Simulation summary

According to evGW@r2SCAN, K2GeCl6 (space group I4/m) has a theoretical band gap Eg of 5.7 eV.
At the DFT-HSE06 level, tetragonal Si2 Sn1 (space group I-4m2) ((001) biaxial strain, ε = -1%) shows a theoretical band gap Eg of 0.8 eV.
According to HSEsol, NaSrInF6 (space group P312) has a theoretical band gap Eg of 7.7 eV.
According to GW (G0W0@r2SCAN), tetragonal Cl2 F4 Rb2 S1 (space group I4/m) has a theoretical band gap Eg of 4.6 eV.
According to r2SCANh+SOC, Cs3Li2Cl5 (space group Imm2) (on the lattice of Cs3Li2Br5) has a theoretical band gap Eg of 5.9 eV.
At the DFT-HSE06 level, rhombohedral Ga2 Se2 Te1 (space group R-3m) (+1% biaxial strain in (0001), no Poisson relaxation) shows a theoretical band gap Eg of 0.0 eV.
According to DFT-HSE06, cubic O3 Pb1 W1 (space group Pm-3m) has a theoretical band gap Eg of 0.0 eV.
According to evGW@r2SCAN, orthorhombic Ag1 Ba1 S2 Sc1 Te1 (space group Cmcm) has a theoretical band gap Eg of 2.0 eV.
At the DD-r2SCANH level, cubic Ca2 F1 N1 (space group Fd-3m) shows a theoretical band gap Eg of 3.9 eV.
According to sX-LDA, orthorhombic Br3 Cl1 V1 (space group Pmn21) (at p = 3 GPa) has a theoretical band gap Eg of 1.6 eV.
At the DFT (LDA) level, tetragonal Ag2 Mg1 S4 Sn1 (space group I-4) shows a theoretical band gap Eg of 0.6 eV.
At the DFT-r2SCAN level, tetragonal Ag2 Cu1 (space group I4/mmm) shows a theoretical band gap Eg of 0.0 eV.
At the DSH level, monoclinic Ag3 As11 (space group Cm) ((001) biaxial strain, ε = +2%) shows a theoretical band gap Eg of 0.9 eV.
At the CAM-B3LYP level, rhombohedral Mg2 S3 Te2 Zn3 (space group R3m) (uniaxial strain ∥ [1-100]: +2%) (remark: doubtful: the k-mesh, or the interpolation on it, may be too coarse) shows a theoretical band gap Eg of 4.8 eV.
According to DFT-PBEsol, monoclinic Br2 Cl4 Cs1 In1 Zn1 (space group C2) has a theoretical band gap Eg of 3.3 eV.
At the DFT-r2SCAN level, wurtzite ZnS (space group P63mc) (+2.25% shear strain between [1-100] and [0001]) shows a theoretical band gap Eg of 2.8 eV. Experiment gives unstrained ZnS (2H, P63mc) a band gap of 3.91 eV (2 K, gap at Gamma).
According to HSE12s, orthorhombic Al2 Ru1 Y1 (space group Cmcm) (with the lattice vectors of YCoAl2) has a theoretical band gap Eg of 0.0 eV.
According to DFT-HSE06, orthorhombic Hf1 O6 Pb2 Ti1 (space group Imm2) (at p = 4 GPa) has a theoretical band gap Eg of 2.9 eV.
At the DFT-HSE06 level, trigonal Al1 Ga1 In1 P3 (space group P3m1) ((0001) biaxial strain, ε = +1%) shows a theoretical band gap Eg of 1.9 eV.
At the DFT (LDA) level, rhombohedral Ag2 Cl6 Cs1 Rh1 (space group R-3) shows a theoretical band gap Eg of 1.5 eV.
At the DFT-PBEsol level, tetragonal Rh1 Ru3 Sn8 (space group P422) (+2% biaxial strain in (100), no Poisson relaxation) shows a theoretical band gap Eg of 0.0 eV.
At the DFT-HSE06 level, tetragonal Li1 Na1 Ra1 Se4 Sn1 (space group I-4) shows a theoretical band gap Eg of 2.9 eV.
According to DFT-r2SCAN, monoclinic Ag2 O6 P1 V1 (space group C2/m) (at p = 8 GPa) has a theoretical band gap Eg of 1.9 eV.
According to DFT-HSE06, monoclinic C3 Cd2 N6 Zn1 (space group C2/m) (+2% biaxial strain in (010), no Poisson relaxation) has a theoretical band gap Eg of 3.4 eV.